Q: What does r2SCAN give for Co₄Ge₃Sb₆Te₃ (R3̄, no. 148) (temperature: 300, carriers: electrons, doping: 19)?
A: The AMSET electron mobility along the second-best axis at 300 K is 90 cm² V⁻¹ s⁻¹, the fraction of electron scattering due to polar phonons in the pure crystal at 300 K is 91 %, the polar optical phonon scattering rate of electrons in the pure crystal at 300 K is 16.7 per ps, the electron mobility at n = 10¹⁹ cm⁻³ and 300 K (AMSET) is 58 cm² V⁻¹ s⁻¹, the AMSET n-type conductivity at 300 K for n = 10¹⁹ cm⁻³ is 93 S/cm and the n-type PF_max at 300 K (AMSET, best axis) is 61.2 μW/(cm K²).

Task: estimate the r2SCAN result for In₃GaO₆ (R3, no. 146) (temperature: 300, carriers: electrons, doping: 19).
Answer: AMSET electron mobility along the second-best axis at 300 K 395 cm² V⁻¹ s⁻¹, fraction of electron scattering due to polar phonons in the pure crystal at 300 K 93 %, polar optical phonon scattering rate of electrons in the pure crystal at 300 K 20.1 per ps, electron mobility at n = 10¹⁹ cm⁻³ and 300 K (AMSET) 243 cm² V⁻¹ s⁻¹, AMSET n-type conductivity at 300 K for n = 10¹⁹ cm⁻³ 389 S/cm and n-type PF_max at 300 K (AMSET, best axis) 3.7 μW/(cm K²)

Q: What does r2SCAN give for Te₃S (P3₁21, no. 152) (temperature: 300, carriers: electrons, doping: 19)?
A: The AMSET electron mobility along the second-best axis at 300 K is 77 cm² V⁻¹ s⁻¹, the fraction of electron scattering due to polar phonons in the pure crystal at 300 K is 79 %, the polar optical phonon scattering rate of electrons in the pure crystal at 300 K is 29.4 per ps, the electron mobility at n = 10¹⁹ cm⁻³ and 300 K (AMSET) is 67 cm² V⁻¹ s⁻¹, the AMSET n-type conductivity at 300 K for n = 10¹⁹ cm⁻³ is 107 S/cm and the n-type PF_max at 300 K (AMSET, best axis) is 17.6 μW/(cm K²).

Q: What does r2SCAN give for Th3P4-type Ti3N4 (I-43d) (temperature: 300, carriers: electrons, doping: 19)?
A: The AMSET electron mobility along the second-best axis at 300 K is 413 cm² V⁻¹ s⁻¹, the fraction of electron scattering due to polar phonons in the pure crystal at 300 K is 96 %, the polar optical phonon scattering rate of electrons in the pure crystal at 300 K is 8.6 per ps, the electron mobility at n = 10¹⁹ cm⁻³ and 300 K (AMSET) is 390 cm² V⁻¹ s⁻¹, the AMSET n-type conductivity at 300 K for n = 10¹⁹ cm⁻³ is 625 S/cm and the n-type PF_max at 300 K (AMSET, best axis) is 27.6 μW/(cm K²).